Simulation summary

When a Sc$_{4}$GaAlN$_{2}$(11$\bar{2}$0) slab (space group P$\bar{6}$m2, No. 187) (film thickness 4.8 Å) is calculated with HSE06 (remark: doubtful: it includes the strain energy of another functional's geometry), the γ$_{surf}$ is 1.62 J/m².